[r2SCAN+rVV10] α-cristobalite SiO2(101) with 4.9 Q3 silanols (single Si-OH) per nm², reaction O-WF5* + Si2H6 → O-WHF4* + SiH2(SiH3)F (ligand swap with a co-reactant; following O-H* + WF6 → O-WF5* + HF; the grafted W is bonded to one O of the surface), periodic surface cell, 1.63 nm²: ZPE contribution to the surface reaction barrier Ea, referenced to the adsorbed reactant = 0.04 eV, ZPE contribution to the saddle-point energy relative to the separated reactants = 0.07 eV, ZPE correction to the adsorption energy of the unreacted adsorbed state = 0.04 eV, ΔZPE of reaction (separated reactants → separated products) = 0.05 eV